Calculated properties

PtMo3Te4Se4 in Pm was studied in vdW-DF (remark: doubtful: it includes the strain energy of another functional's geometry), where its energy of mixing from PtMo3Te8 and PtMo3Se8 in the Pmm2 structure equals 4.669 meV/atom. Within PBEsol, a film, in (100) orientation, of ordered PtGe0.5Si0.5 (thickness ≈ 7 Å, indexed as {110} in the underlying tetragonal cell, Zr substituted for the outermost Ge) is found to have a density of states within about 0.2 eV of the Fermi level of 0.390 states/eV per atom. Within MACE-MPA-0 (machine-learned potential), a neutral cobalt monovacancy in CoNiSi4 in P4/mmm (24-atom host supercell, chemical potentials taken from the elemental phases) is found to have a formation energy of 3.08 eV. A neutral oxygen monovacancy (site 2 of 4) in TaNbO5 in Cm (28-atom supercell) was studied in HSE06@PBE, where its calculated widest gap near the Fermi level equals 2.971 eV.